CPbZr2 MAX phase by DFT-r2SCAN => density 8.92 g/cm³, energy above competing phases -37 meV/atom, cohesive energy 6.24 eV/atom, states at Fermi level 0.41 per eV per atom [experiment: density 9.2 g/cm³ (M2AX (211 MAX phase), theoretical density from lattice parameters)]
Cd6Te5S (P31m) by r2SCAN+rVV10 => density 5.67 g/cm³, energy above competing phases 13 meV/atom, cohesive energy 2.51 eV/atom
Hg7Te (P-4m2, #115) by r2SCAN+rVV10 => density 11.79 g/cm³, cohesive energy 0.93 eV/atom, states at Fermi level 0.30 per eV per atom
B1 CdO by DFT-r2SCAN => density 8.18 g/cm³, energy above competing phases -339 meV/atom, cohesive energy 3.21 eV/atom [experiment: density 8.15 g/cm³ (rock-salt), cohesive energy 3.2 eV per atom (rocksalt)]
As2Ge2Te5 (R3m, #160) by rev-vdW-DF2 => density 6.09 g/cm³, states at Fermi level 0.042 per eV per atom [experiment: As2Ge2Te5 (trigonal, P-3m1): density 6.3 g/cm³ (X-ray density)]
As2S4Sn3Te2 (R-3m, #166) by r2SCAN+rVV10 => density 5.42 g/cm³, energy above competing phases 87 meV/atom, cohesive energy 3.33 eV/atom
Hg2Al4SnSiAs8 (C2) by r2SCAN+rVV10 => density 5.40 g/cm³, energy above competing phases 29 meV/atom, cohesive energy 3.38 eV/atom
Sr4As2O (I4/mmm) by DFT-r2SCAN => density 4.46 g/cm³, energy above competing phases -41 meV/atom, cohesive energy 4.10 eV/atom
GeO2 (I4/m, #87) by DFT-r2SCAN => density 5.87 g/cm³, energy above competing phases 35 meV/atom, cohesive energy 4.97 eV/atom [experiment: GeO2 (phase not stated): density 4.228 g/cm³ (given as specific gravity), cohesive energy 5.01 eV per atom (heats of formation)]
AgO13Ta3V2 (R-3c, #167) by DFT-r2SCAN => density 6.78 g/cm³, energy above competing phases 67 meV/atom, cohesive energy 6.46 eV/atom
LiPtSb2 (P-3m1, #164) by DFT-r2SCAN => density 8.59 g/cm³, energy above competing phases 32 meV/atom, cohesive energy 3.67 eV/atom, states at Fermi level 0.28 per eV per atom
Cu3Ir (I4_132, #214) by DFT-r2SCAN => density 12.94 g/cm³, energy above competing phases 51 meV/atom, cohesive energy 4.65 eV/atom, states at Fermi level 0.70 per eV per atom
MgCdS2 (R-3m) by r2SCAN+rVV10 => density 4.43 g/cm³, energy above competing phases 40 meV/atom, cohesive energy 3.53 eV/atom
BCu14Hg6In13MgS35 (P1, #1) by r2SCANh => density 5.19 g/cm³, energy above competing phases 28 meV/atom
AlF3 (P-1, #2) by DFT-r2SCAN => density 3.19 g/cm³, energy above competing phases 26 meV/atom, cohesive energy 5.40 eV/atom [experiment: AlF3 (R-3c): cohesive energy 510 kcal/mol, or 5.53 eV per atom (298 K); AlF3 (trigonal, R-3c): density 3.1 g/cm³]
Sr3SiO (Pnma) by r2SCAN+rVV10 => density 4.02 g/cm³, energy above competing phases -24 meV/atom, cohesive energy 4.23 eV/atom
CuO48W12Y11 (P1, #1) by r2SCAN+U => density 7.16 g/cm³, energy above competing phases 99 meV/atom
CaNi8Zn15 (Cm, #8) by DFT-r2SCAN => density 7.58 g/cm³, cohesive energy 2.73 eV/atom, states at Fermi level 0.389 per eV per atom
BeCoAlO4 (Pnma) by DFT-r2SCAN => density 4.64 g/cm³, energy above competing phases -6 meV/atom, cohesive energy 5.88 eV/atom
δ-AlHO2 (Pmn2_1, #31) by DFT-r2SCAN => density 3.54 g/cm³, energy above competing phases 26 meV/atom, cohesive energy 5.37 eV/atom [experiment: density 3.533 g/cm³ (δ)]
Ba3Re2O9 (R-3m) by DFT-r2SCAN => density 7.88 g/cm³, energy above competing phases -20 meV/atom, cohesive energy 5.85 eV/atom, states at Fermi level 0.21 per eV per atom
GaLaO4Sr (I4mm, #107) by DFT-r2SCAN => density 6.42 g/cm³, cohesive energy 5.84 eV/atom [experiment: GaLaO4Sr (K2NiF4 type, I4/mmm): density 6.388 g/cm³]
Cd9Hg9S16Te4Zn2 (P-4, #81) by r2SCAN+rVV10 => density 6.30 g/cm³, energy above competing phases 36 meV/atom, cohesive energy 2.54 eV/atom
Mg2Ti3Pd17Au6 (R-3m) by DFT-r2SCAN => density 12.20 g/cm³, energy above competing phases 27 meV/atom, cohesive energy 4.31 eV/atom, states at Fermi level 0.41 per eV per atom
Zn3BeS4 (Pmn21) by r2SCAN+rVV10 => density 3.85 g/cm³, energy above competing phases 11 meV/atom, cohesive energy 3.68 eV/atom
DyMgNi4 (F-43m, #216) by DFT-r2SCAN => density 8.43 g/cm³, energy above competing phases -40 meV/atom, states at Fermi level 0.67 per eV per atom
Cl2InTl (P2_13, #198) by r2SCAN+rVV10 => density 5.90 g/cm³, cohesive energy 2.99 eV/atom
HfSi (I4_1/amd, #141) by DFT-r2SCAN => density 10.16 g/cm³, energy above competing phases 11 meV/atom, cohesive energy 6.36 eV/atom, states at Fermi level 0.26 per eV per atom [experiment: HfSi (FeB type, Pnma): density 10.27 g/cm³]
Cd16OTe31Zn16 (Cmm2, #35) by DFT-r2SCAN => density 5.70 g/cm³, energy above competing phases 40 meV/atom, cohesive energy 2.34 eV/atom
Ag3AuBi3Cr16NaO56 (I4, #79) by DFT-r2SCAN => density 4.13 g/cm³, energy above competing phases 6 meV/atom, cohesive energy 4.52 eV/atom
B4FeLa (Pbam, #55) by DFT-r2SCAN => density 6.05 g/cm³, energy above competing phases 137 meV/atom, cohesive energy 5.94 eV/atom, states at Fermi level 0.20 per eV per atom
HHf12N15 (R3, #146) by r2SCANh => density 12.85 g/cm³, energy above competing phases 170 meV/atom